{"formula": "Ga₂In₂Sc₃N₇", "sg": "R3m", "case": "Si substitutional on N (site 3 of 7), 4.76% Si", "xc": "r2SCANh", "net spin magnetisation per cell [μ_B]": 1, "highest spin magnetic moment among all atomic sites [μ_B]": 0.236}